DFT results

Crystal; System; Functional; Remark; Result
B-O bond breaking by HF(aq) plus H3O⁺(aq) in B2O3 modeled as a B(OH)2-OB(OH)2 cluster; associative mechanism, 3 additional explicit waters, preformed etchant complex at 1 mol/L; r²SCAN-D4/SMD//B3LYP-D4; "this method missed its lab check; in ωB97M-V/SMD it lies below a neighboring minimum, so is no barrier from that side"; relative Gibbs energy of TS2 (2 H transfers, 25 °C, separated reactants = 0) 14.8 kJ/mol
cleavage of the Si–N bond by HF in water for the Si(NH2)3-N(CH3)SiH3 cluster model of SiCN; associative pathway, 3 additional explicit waters, etchant concentration 1 mol/L; ωB97M-V/C-PCM//B3LYP-D4; "this method missed its lab check; in ωB97M-V/SMD it lies below a neighboring minimum, so is no barrier from that side"; Gibbs free energy change from the isolated reactants to the second transition state (hydrogen transfer) at 25 °C 10.5 kJ/mol
the aqueous cleavage of the Si-Si bond of SiH(OSiH3)(SiH3)-SiH3 (a cluster model of silicon's native oxide) by water; 3 further explicit waters, in pure water, associative path; r²SCAN-D4/SMD//B3LYP-D4; "this method missed its lab check; in ωB97M-V/SMD it lies below a neighboring minimum, so is no barrier from that side"; Gibbs free energy change from the isolated reactants to the second transition state (hydrogen transfer) at 25 °C 76.3 kJ/mol
acid attack by aqueous H3O⁺ that hydrolyzes the Si-O bond of the Si oxynitride model cluster Si(NH2)2(OH)-OSiH3; associative pathway, 3 additional explicit waters, etchant concentration 1 mol/L; PBE0-D3(BJ)/SMD//B3LYP-D4; "this method missed its lab check; in ωB97M-V/SMD it lies below a neighboring minimum, so is no barrier from that side"; Gibbs free energy change from the isolated reactants to the second transition state (hydrogen transfer) at 25 °C -13.4 kJ/mol
Si-Si scission by H2O(l) (Si model cluster: Si(SiH3)3-SiH3); +3 explicit H2O, pure H2O, direct, no adduct; ωB97M-V/C-PCM//B3LYP-D4; "this method missed its lab check; in ωB97M-V/SMD it lies below a neighboring minimum, so is no barrier from that side"; relative Gibbs energy of TS2 (2 H transfers, 25 °C, separated reactants = 0) 151.5 kJ/mol
the aqueous cleavage of the Si-N bond of Si(NH2)3-NHSiH3 (a cluster model of silicon nitride) by HF; 3 further explicit waters, etchant at 1 mol/L, associative path; PBE0-D3(BJ)/SMD//B3LYP-D4; "this method missed its lab check; in ωB97M-V/SMD it lies below a neighboring minimum, so is no barrier from that side"; "Gibbs free energy change from the isolated reactants to the second transition state (hydrogen transfer) at 25 °C 0.1 kJ/mol; ΔG(TS4) vs. separated reactants (Si–N cleavage, 25 °C) -6.8 kJ/mol"
H3O⁺-mediated Ga–As bond hydrolysis in Ga(OH)2(H2O)–AsH2 (GaAs cluster model) in aqueous solution; hydrolysis reaction, 2 additional explicit waters, etchant concentration 1 mol/L; r²SCAN-D4/SMD//B3LYP-D4; "this method missed its lab check; in ωB97M-V/SMD it lies below a neighboring minimum, so is no barrier from that side; includes the metal's uptake of water; the metal may hold too few waters"; G_rel(TS2) at 25 °C (Ga–As bond rupture, isolated reactants = 0) 2.0 kJ/mol
the aqueous cleavage of the Si-N bond of Si(NH2)2(OH)-NHSiH3 (a cluster model of silicon nitride) by water (helped by HF); 3 further explicit waters, etchant at 1 mol/L, associative path; ωB97M-V/C-PCM//B3LYP-D4; "this method missed its lab check; in ωB97M-V/SMD it lies below a neighboring minimum, so is no barrier from that side"; Gibbs free energy change from the isolated reactants to the second transition state (hydrogen transfer) at 25 °C 7.6 kJ/mol
Si–N bond cleavage in Si(NH2)3-NHSiH3 (a silicon nitride cluster model) by HF2⁻ with NH4⁺ in aqueous solution; associative mechanism, 3 additional explicit waters, preformed etchant complex at 1 mol/L; ωB97M-V/C-PCM//B3LYP-D4; "this method missed its lab check; in ωB97M-V/SMD it lies below a neighboring minimum, so is no barrier from that side"; "Gibbs free energy change from the isolated reactants to the second transition state (hydrogen transfer) at 25 °C 7.3 kJ/mol; ΔG(TS4) vs. separated reactants (Si–N cleavage, 25 °C) 15.1 kJ/mol"
In–P bond scission in aqueous In(OH)2(H2O)-PH2, a molecular model of InP, by H2O with the aid of NH3; hydrolysis reaction, 3 additional explicit waters, etchant concentration 1 mol/L; ωB97M-V/SMD//B3LYP-D4; "this method missed its lab check; in ωB97M-V/SMD it lies below a neighboring minimum, so is no barrier from that side; includes the metal's uptake of water; the metal may hold too few waters"; G_rel(TS2) at 25 °C (In–P bond rupture, isolated reactants = 0) 24.4 kJ/mol
Hf–O bond cleavage by HF in the hafnium silicate cluster model HfF3-OSi(OH)3 in aqueous solution; 3 additional explicit water molecules, 1 M etchant, pathway in which the metal first binds the incoming group; PBE0-D3(BJ)/SMD//B3LYP-D4; "this method missed its lab check; in ωB97M-V/SMD it lies below a neighboring minimum, so is no barrier from that side; includes the metal's uptake of water; the metal may hold too few waters; forms with a further bridge, which can be much lower, were left out"; "Gibbs free energy change from the isolated reactants to the second transition state (hydrogen transfer) at 25 °C -33.0 kJ/mol; free energy of the H-transfer transition state TS3 relative to the isolated reactants at 25 °C -70.8 kJ/mol"
the aqueous cleavage of the Ga-P bond of GaCl2(H2O)-PH2 (a cluster model of GaP) by water; 3 further explicit waters, in pure water, hydrolysis; r²SCAN-D4/SMD//B3LYP-D4; "this method missed its lab check; in ωB97M-V/SMD it lies below a neighboring minimum, so is no barrier from that side; includes the metal's uptake of water; the metal may hold too few waters"; G_rel(TS2) at 25 °C (Ga–P bond rupture, isolated reactants = 0) 6.3 kJ/mol
the aqueous cleavage of the Si-O bond of SiH2(OH)-OSiH3 (a cluster model of hydrogen silsesquioxane) by HF with H3O⁺; 3 further explicit waters, etchant at 1 mol/L, its parts already together, associative path; ωB97M-V/C-PCM//B3LYP-D4; "this method missed its lab check; in ωB97M-V/SMD it lies below a neighboring minimum, so is no barrier from that side"; "Gibbs free energy change from the isolated reactants to the second transition state (hydrogen transfer) at 25 °C 46.2 kJ/mol; free energy of the H-transfer transition state TS3 relative to the isolated reactants at 25 °C 56.7 kJ/mol; ΔG(TS4) vs. separated reactants (Si–O cleavage, 25 °C) 25.0 kJ/mol"
cleavage of the Si–O bond in the Al silicate model cluster Si(OH)3-OAl(OH)2(H2O) by aqueous HF; associative pathway, 3 additional explicit waters, etchant concentration 1 mol/L; LC-ωPBE-D3(BJ)/SMD//B3LYP-D4; "this method missed its lab check; in ωB97M-V/SMD it lies below a neighboring minimum, so is no barrier from that side; includes the metal's uptake of water; the metal may hold too few waters; forms with a further bridge, which can be much lower, were left out"; relative Gibbs energy of TS2 (2 H transfers, 25 °C, separated reactants = 0) 25.6 kJ/mol
aqueous cleavage of the Si-O bond of Si(OH)-O at a corner of the cage Si4O6, whose other corners bear H (a cluster model of SiO2) by HF; associative pathway, 3 additional explicit waters, etchant concentration 1 mol/L; LC-ωPBE-D3(BJ)/SMD//B3LYP-D4; "this method missed its lab check; in ωB97M-V/SMD it lies below a neighboring minimum, so is no barrier from that side"; ΔG(separated reactants → TS2) for Si–O bond cleavage with transfer of hydrogen at 25 °C 25.0 kJ/mol
breaking of the Si–O bond by aqueous H3PO4 in a Si(NH2)(OH)2-OSiH3 cluster representing silicon oxynitride; associative pathway, 3 additional explicit waters, etchant concentration 1 mol/L; PBE0-D3(BJ)/SMD//B3LYP-D4; "this method missed its lab check; in ωB97M-V/SMD it lies below a neighboring minimum, so is no barrier from that side"; Gibbs free energy change from the isolated reactants to the second transition state (hydrogen transfer) at 25 °C 16.5 kJ/mol
aqueous cleavage of the B-O bond of B(OH)2-OSi(OH)3 (a cluster model of borosilicate glass) by water (helped by NH4⁺); associative pathway, 3 additional explicit waters, etchant concentration 1 mol/L; LC-ωPBE-D3(BJ)/SMD//B3LYP-D4; "this method missed its lab check; in ωB97M-V/SMD it lies below a neighboring minimum, so is no barrier from that side"; Gibbs free energy change from the isolated reactants to the second transition state (hydrogen transfer) at 25 °C 44.5 kJ/mol
aqueous cleavage of the Si-O bond of SiF3-OB(OH)3⁻ (a cluster model of borosilicate glass) by water; neat H₂O, associative path, 3 added explicit H₂O; ωB97M-V/SMD//B3LYP-D4; "this method missed its lab check; in ωB97M-V/SMD it lies below a neighboring minimum, so is no barrier from that side"; Gibbs free energy change from the isolated reactants to the second transition state (hydrogen transfer) at 25 °C 19.0 kJ/mol
the aqueous cleavage of the Si-N bond of Si(NHSiH3)(NH2)2-NH2 (a cluster model of silicon nitride) by water (helped by H3PO4); 3 further explicit waters, etchant at 1 mol/L, associative path; r²SCAN-D4/SMD//B3LYP-D4; "this method missed its lab check; in ωB97M-V/SMD it lies below a neighboring minimum, so is no barrier from that side"; relative Gibbs energy of TS2 (2 H transfers, 25 °C, separated reactants = 0) -37.3 kJ/mol
aqueous cleavage of the Si-O bond of Si(OSi(OH)3)2(OH)-OSi(OH)3 (a cluster model of SiO2) by acid hydrolysis with H3O⁺; associative pathway, 3 additional explicit waters, etchant concentration 1 mol/L; PBE0-D3(BJ)/SMD//B3LYP-D4; "this method missed its lab check; in ωB97M-V/SMD it lies below a neighboring minimum, so is no barrier from that side; probably too high, as the hydronium must stay beside the bond"; Gibbs free energy change from the isolated reactants to the second transition state (hydrogen transfer) at 25 °C 91.4 kJ/mol
the aqueous cleavage of the Y-O bond of Y(OH)2(H2O)-OSi(OH)3 (a cluster model of a silicate of Y) by HF with H3O⁺; 3 further explicit waters, etchant at 1 mol/L, its parts already together, a path on which the metal first binds the new group; LC-ωPBE-D3(BJ)/SMD//B3LYP-D4; "this method missed its lab check; in ωB97M-V/SMD it lies below a neighboring minimum, so is no barrier from that side; includes the metal's uptake of water; the metal may hold too few waters; forms with a further bridge, which can be much lower, were left out"; "relative Gibbs energy of TS2 (2 H transfers, 25 °C, separated reactants = 0) -143.0 kJ/mol; ΔG(TS3, Y–O cleavage) vs. separated reactants at 25 °C -127.2 kJ/mol"
H3PO4-mediated aqueous Si–O bond hydrolysis in the Si(NHSiH3)2(OH)-OSiH3 cluster model of SiO_xN_y; associative pathway, 3 additional explicit waters, etchant concentration 1 mol/L; r²SCAN-D4/SMD//B3LYP-D4; "this method missed its lab check; in ωB97M-V/SMD it lies below a neighboring minimum, so is no barrier from that side"; "Gibbs free energy change from the isolated reactants to the second transition state (hydrogen transfer) at 25 °C 22.7 kJ/mol; free energy of the H-transfer transition state TS3 relative to the isolated reactants at 25 °C 44.6 kJ/mol"
aqueous-phase reaction of HF plus HCl with the low-k SiCOH model cluster Si(OSiH3)2(CH3)–OSiH3 that breaks the Si–O bond; associative mechanism, 3 additional explicit waters, preformed etchant complex at 1 mol/L; LC-ωPBE-D3(BJ)/SMD//B3LYP-D4; "this method missed its lab check; in ωB97M-V/SMD it lies below a neighboring minimum, so is no barrier from that side"; G_rel(TS2) at 25 °C (Si–O bond rupture, isolated reactants = 0) 58.6 kJ/mol
the aqueous cleavage of the Si-N bond of Si(NH2)3-N(CH3)2 (a cluster model of SiCN) by OH⁻; 3 further explicit waters, etchant at 1 mol/L, associative path; ωB97M-V/C-PCM//B3LYP-D4; "this method missed its lab check; in ωB97M-V/SMD it lies below a neighboring minimum, so is no barrier from that side"; Gibbs free energy change from the isolated reactants to the second transition state (hydrogen transfer) at 25 °C 53.7 kJ/mol